PBEsol run on Ca3SeC3 (P-6m2) finished: atomic volume = 18.5 Å^3/atom
SevenNet-l3i5 (machine-learned potential) run on MgY₂GeO₆ (R-3, #148) finished: bulk modulus K = 124 GPa